DFT results

r²SCAN+rVV10 predicts that Zn single atom + V_Se(top) in free-standing 1T-PtSe2 monolayer (at the transition state for crossing the sheet) has an E_def of the sheet of 4.57 eV.
r²SCAN+rVV10 predicts that an isolated Co atom on suspended defect-free single-layer 2H-WSe2, strained 6% biaxially in tension (at the transition state for crossing the sheet) has an E_def of the sheet of 2.03 eV.
r²SCAN+rVV10 predicts that single K atom on freestanding pristine monolayer InSe (at the transition state for crossing the sheet) has an E_def of the sheet of 2.81 eV.
r²SCAN+rVV10 predicts that one sodium atom on an unsupported, defect-free monolayer of 1H-WS2 (at the transition state for crossing the sheet) has an E_def of the sheet of 8.07 eV.
r²SCAN+rVV10 gives single Fe atom on freestanding 1H-MoTe2 monolayer with an Te divacancy formed by removing the top and bottom Te atoms of one column (at the transition state for crossing the sheet) an E_def of the sheet of 1.86 eV.
r²SCAN+rVV10 gives one niobium atom on an unsupported hexagonal BN monolayer with a 21.8° tilt boundary of five- and seven-membered rings, with B-B bonds (at the transition state for crossing the sheet) an E_def of the sheet of 7.50 eV.